Computed values

According to PBE0, triclinic Ba₃PbBi₄O₁₂ [P1] has a computed Eg (direct) of 2.68 eV, a density ρ of 8.33 g/cc and a ΔE vs. competing phases of 27 meV atom⁻¹.
At the DFT-r2SCAN level, a (110) slab of orthorhombic LaNiSn₂ [Cmcm] (no spin) shows a surface energy per unit area of 0.95 J m⁻².
According to r2SCAN+rVV10, triclinic Hg₅Cd₁₂GeSe₆S₁₂ [P1] has a heat of formation of -0.56 eV atom⁻¹.
At the r2SCAN+rVV10 level, Cd4ZnBe3S8 [Pc] shows a net magnetization of 0.00 μB per atom.
At the DFT-r2SCAN level, the (010) surface of Ca7Zn8PdO16 [Pmn21] shows a surface energy per unit area of 1.26 J m⁻².
According to r2SCAN+rVV10, orthorhombic Ba₂TaAs₃ [Cmcm] has a shear modulus μ of 26 GPa and an E-modulus of 67 GPa.
At the DFT-r2SCAN level, a (131) slab of monoclinic NaZr₂N₃ [C2/m] shows a surface energy per unit area of 1.08 J m⁻².
According to DFT-r2SCAN, cubic NaLaRuH₆ [F4̄3m] has an ionisation energy of a hydrogen-like donor of 104.44 meV, an orbit radius of a donor electron in the hydrogenic model of 6.1 angstrom and an effective static dielectric constant seen by a point charge of 11.9.
At the DFT-r2SCAN level, Zr36Au17C18P [P-6m2] shows a V/N of 16.9 Å3/atom.
According to DFT-r2SCAN, MgWO4·H2O [P-1] has a V/N of 11.9 Å3/atom.
According to DFT-r2SCAN, a (113) slab of orthorhombic VNiB₃ [Pmma] (no spin) has an E_vac − EF of 4.86 eV.
At the r2SCAN+rVV10 level, orthorhombic CsSi₃P₂ [Fdd2] shows a heat of formation of -0.33 eV atom⁻¹.
At the optB86b-vdW level, monoclinic InS₂ [C2/m] shows a density ρ of 4.55 g/cc and a density of states at the Fermi level of 0.429 per eV per atom.
According to DFT-r2SCAN, a (101) slab of orthorhombic ThRu₂Si₂ [Fddd] has an E_vac − EF of 4.04 eV.
At the r2SCAN+rVV10 level, orthorhombic KTi₂VSb₅ [Cmmm] shows a heat of formation of -0.43 eV atom⁻¹.
At the a search for surface states (r2SCAN) level, inverse spinel Mg₂TiO₄ [Imma] (remark: may differ on a face or cut of like energy) shows a computed extent of unoccupied surface states into the band gap of 0.07 eV, a computed extension of filled surface states into the gap from the valence band edge of 0.69 eV and a computed combined extension of occupied and unoccupied surface states into the gap of 0.76 eV.
At the DFT-r2SCAN level, a (21̄1̄2) slab of trigonal Y₈(CN₂)₃N₆ [P3̄1m] shows a r2SCAN molecular adsorption energy of CH₄ of -0.21 eV.
According to DFT-r2SCAN, a (201̄) slab of monoclinic LaSc₃Se₆ [P2₁/m] has a surface energy per unit area of 0.53 J m⁻².
At the an optimally tuned hybrid (PBE-based, with a spin-orbit correction) level, rhombohedral NaBiSe₂ [R3̄m] shows a computed difference between the minimum direct gap and the fundamental gap with the optimally tuned hybrid functional of 0.07 eV.
At the DFT-r2SCAN level, Fe2AlB2 [I41/amd] shows a heat of formation of -0.31 eV atom⁻¹.
At the DFT-HSE06 level, monoclinic Cs₂GeTe₃ [C2/m] shows a computed band gap of 1.02 eV.
According to DFT-r2SCAN, rhombohedral Sc₃ZrN [R3m] has a density ρ of 4.18 g/cc, a ΔE vs. competing phases of 45 meV atom⁻¹, a cohesion energy of 5.35 eV atom⁻¹ and a density of states at the Fermi level of 0.66 per eV per atom.
According to DFT-r2SCAN, tetragonal Ag₈Mo₃O₁₂(AsO₄) [P4̄m2] has a density ρ of 6.31 g/cc, a ΔE vs. competing phases of 23 meV atom⁻¹, a cohesion energy of 4.31 eV atom⁻¹ and a density of states at the Fermi level of 0.31 per eV per atom.
According to r2SCAN+rVV10, NiB36N36 [P3m1] has a shear modulus μ of 93 GPa and an E-modulus of 229 GPa.
At the DFT-HSE06 level, tetragonal Hg₂SnS₄ [I4̄] shows a computed band gap of 1.65 eV.
According to DFT-HSE06, tetragonal B₂SO₆ [I4̄2m] has a computed band gap of 8.24 eV.
According to r2SCAN+rVV10, orthorhombic AgHBrF [Cmc2₁] has a compression modulus of 16 GPa.
At the r2SCAN+U level, orthorhombic Y₃MoO₇ [C222₁] shows a density ρ of 5.48 g/cc and a ΔE vs. competing phases of 4 meV atom⁻¹.
According to G0W0 from r2SCAN, with the vacuum from r2SCAN, a (100) slab of orthorhombic Ca₃Hf₂O₇ [Cmc2₁] has an ionisation potential of the most stable crystal face from one-shot GW of 6.31 eV and a G0W0 electron affinity of the most stable surface of -0.71 eV.
According to DFT-r2SCAN, Lu2Mg3O6 [C2/c] has a density ρ of 6.65 g/cc, a ΔE vs. competing phases of 139 meV atom⁻¹ and a cohesion energy of 6.04 eV atom⁻¹.
According to DFT-PBEsol, a (101) slab of L10 PtZn has an E_vac − EF of 5.10 eV.
According to r2SCAN+rVV10, rhombohedral Ba₃TeO₆ [R3̄] has a compression modulus of 86 GPa.